Simulation summary

We ran HSE06 on Li on the Al site (Li_Al) in w-aluminum nitride (charge -1, spin 1/2, about C3v symmetry, nucleus: N with 3 Al at 1.82 to 1.85 Å and 1 Li at 1.95 Å, 3.34 Å from the atom with the most spin, mean of 3 alike) and found that its isotropic part of the nitrogen-14 hyperfine tensor is 2.71 MHz, its dipolar hyperfine coupling T of ¹⁴N (A∥ = A_iso + 2T) is 1.83 MHz, its integrated spin magnetization in the atom's Voronoi volume is 0.033 electrons, its l = 0 projected spin population in the atom's PAW sphere is 0.001 electrons and its atomic p spin population ρ_p (PAW sphere) is 0.024 electrons.